DFT results

According to DFT (PBE), LaCu2 [P6/mmm, No. 191] (+2.4% axial strain in the [0001] direction) has an average DOS within approximately ±0.2 eV of the Fermi level of 0.601 states/eV per atom, a ⟨vF⟩ of 5.469 10⁵ m/s, a strain-induced change in total energy of 2.027 meV atom⁻¹ and a uniaxial stress (tension positive) of 1.229 GPa.

According to DFT (PBEsol), rock-salt BaTe [Fm-3m] has a bulk modulus of 32 GPa. As measured, BaTe (Fm-3m) has a bulk modulus of 29.4 GPa (high-pressure x-ray diffraction).

At the r2SCAN meta-GGA level, fluorite-type lanthanum dihydride [Fm-3m, No. 225] shows an EPC constant λ of 0.260 and an electron mean free path (EMFP) at 300 K of 8.103 nm.

According to PET-OMAD-S (machine-learned potential), Ba4TeS3 [Pm-3m, No. 221] has a shear modulus (VRH average) of 21.80 GPa, a Young's modulus (Voigt–Reuss–Hill average) of 55.53 GPa, a frequency of the highest optical mode at Γ in the computed cell of 152.3 cm⁻¹, an enthalpy of mixing ΔH_mix from the Fm-3m end members BaS and BaTe of 70.11 meV atom⁻¹, a VRH Poisson's ratio of 0.274 and a longitudinal wave velocity of the polycrystalline aggregate of 3.890 km/s.

According to DFT-LDA, ScGaN2 [R3m, No. 160] has a computed Eg^dir of 2.319 eV.

At the DFT (PBEsol) level, TiVMoC2 [R3m] shows a C33 of 455.9 GPa, a C44 of 112.5 GPa, a polarization-averaged intraband plasma energy of 4.165 eV, an ab-plane unscreened plasma frequency of 4.156 eV, an unscreened plasma frequency along c of 4.182 eV and a direction-averaged resistivity scaling figure of merit (ρ0λ) of 13.59 10⁻¹⁶ Ω m².

According to DFT (PBEsol), hexagonal diamond elemental tin [P6_3/mmc, No. 194] has a C44 of 18.47 GPa, a VRH Poisson's ratio of 0.272, a Vickers hardness (empirical model) of 3.441 GPa, a longitudinal wave velocity of the polycrystalline aggregate of 3.589 km/s, a vt (polycrystal) of 2.010 km/s and a Debye temperature from elastic constants of 203.7 K. Experimentally, Sn (I41/amd) has a transverse speed of sound of 1.67 km/s (298 K). Experimentally, Sn (bct, I41/amd) has a Vickers hardness of 5 kgf/mm² (annealed). Experimentally, Sn (beta (white tin), I41/amd) has a Poisson's ratio of 0.33. Experimentally, Sn (phase not stated) has a longitudinal speed of sound of 3.32 km/s (bulk (plate) velocity). Experimentally, Sn (white, I41/amd) has a Debye temperature of 189 K.

According to DFT (PBEsol), Mo3Ag [Cmmm, No. 65] has a VRH Poisson's ratio of 0.394, a longitudinal wave velocity of the polycrystalline aggregate of 5.255 km/s, a vt (polycrystal) of 2.194 km/s and a Debye temperature from elastic constants of 295.5 K.

According to r2SCAN meta-GGA, TiSiC2 [R3m, No. 160] has a reciprocal of the direction-averaged inverse hole effective mass of 1.367 m₀.

At the DFT (PBEsol) level, CaCd2P2 [P-3m1, No. 164] ((0001)-plane biaxial strain: +2.4%) shows a strain-induced change in total energy of 10.23 meV atom⁻¹ and a mean in-plane stress (negative in compression) of 3.201 GPa.

According to DFT (PBEsol), L12 trinickel silicide has a ⟨vF⟩ of 1.664 10⁵ m/s, a polarization-averaged intraband plasma energy of 1.845 eV and a direction-averaged resistivity scaling figure of merit (ρ0λ) of 24.23 10⁻¹⁶ Ω m².

At the DFT (PBEsol) level, NbWMo [I4mm, No. 107] shows a product of resistivity and electron mean free path in the ab plane of 8.212 10⁻¹⁶ Ω m² and a ρ0 × λ (∥ c) of 9.901 10⁻¹⁶ Ω m².

According to PET-OMAD-S (machine-learned potential), tetragonal titanium(II) hydride has a shear modulus (VRH average) of 17.91 GPa, a Young's modulus (Voigt–Reuss–Hill average) of 51.53 GPa, a C11 of 202.2 GPa, a C12 of 98.25 GPa, a C13 of 135.0 GPa and a C33 of 135.7 GPa.

At the DFT (PBEsol) level, rock salt lead monotelluride shows a shear modulus (VRH average) of 27.38 GPa, a Young's modulus (Voigt–Reuss–Hill average) of 68.31 GPa, a C11 of 126.5 GPa, a C12 of 4.37 GPa and a C44 of 14.93 GPa. Experimentally, it has a shear modulus of 22 GPa (cubic, polycrystal, 293 K), a Young's modulus of 58 GPa, a C11 of 107.2 GPa (302 K, ultrasonic pulse-echo), a C12 of 7.7 GPa (single crystal, 298 K, adiabatic) and a C44 of 13.43 GPa (rock salt, 300 K).

At the PET-MAD-S 1.6 (machine-learned potential) level, Mo2GeSi3 [P4mm, No. 99] shows a formation enthalpy of -0.36 eV per atom.

At the DFT (PBEsol) level, WMo [P4/nmm] (remark: doubtful) shows a ⟨vF⟩ of 5.065 10⁵ m/s.